Computed values

Crystal  Space group  Functional  Minimum Mg–Bi interatomic distance [angstrom]  Minimum Na–Bi interatomic distance [angstrom]  Minimum Sr–Bi interatomic distance [angstrom]
orthorhombic Na₂SrMgBi₂  #26  r2SCAN+rVV10  2.92  3.12  3.34